LaGa₃B₄O₁₂ in R32 by r²SCAN -> powder SHG coefficient 1.28 pm/V, d_max for E(2ω) ∥ E(ω) 1.85 pm/V, Miller's ratio 0.093 pm/V
trilithium arsenate (Li₃AsO₄) in Pmn2₁ by r²SCAN -> powder SHG coefficient 0.16 pm/V, d_max for E(2ω) ∥ E(ω) 0.28 pm/V, Miller's ratio 0.036 pm/V
yttrium trifluoride (YF₃) in P6₃cm by r²SCAN -> powder SHG coefficient 0.01 pm/V, d_max for E(2ω) ∥ E(ω) 0.02 pm/V, Miller's ratio 0.002 pm/V
AgAl3As2Te2 in P-4m2 by r²SCAN -> powder SHG coefficient 19.2 pm/V, d_max for E(2ω) ∥ E(ω) 26.3 pm/V, Miller's ratio 0.056 pm/V
cesium tetraphenylborate (C₂₄H₂₀BCs) in I-42m by r²SCAN -> powder SHG coefficient 0.53 pm/V, d_max for E(2ω) ∥ E(ω) 0.73 pm/V, Miller's ratio 0.111 pm/V
Cd₄SeS₃ in R3m by r²SCAN -> powder SHG coefficient 15.1 pm/V, d_max for E(2ω) ∥ E(ω) 22.5 pm/V, Miller's ratio 0.140 pm/V
MgCdZn2Te4 in I-42m by r²SCAN -> powder SHG coefficient 33.1 pm/V, d_max for E(2ω) ∥ E(ω) 45.3 pm/V, Miller's ratio 0.161 pm/V
Li3VO4 in Pmn21 by r²SCAN -> powder SHG coefficient 1.52 pm/V, d_max for E(2ω) ∥ E(ω) 2.17 pm/V, Miller's ratio 0.172 pm/V
C₈H₆CdClN₃O₃S in P2₁ by r²SCAN -> powder SHG coefficient 0.33 pm/V, d_max for E(2ω) ∥ E(ω) 0.56 pm/V, Miller's ratio 0.046 pm/V
ammonium beryllium phosphate (NH₄BePO₄) in Pna2₁ by r²SCAN -> powder SHG coefficient 0.30 pm/V, d_max for E(2ω) ∥ E(ω) 0.42 pm/V, Miller's ratio 0.096 pm/V
MoZnTeO₆ in P2₁2₁2 by r²SCAN -> powder SHG coefficient 5.37 pm/V, d_max for E(2ω) ∥ E(ω) 7.34 pm/V, Miller's ratio 0.114 pm/V
SiTe in Cm by r²SCAN -> powder SHG coefficient 677 pm/V, d_max for E(2ω) ∥ E(ω) 1557 pm/V, Miller's ratio 0.839 pm/V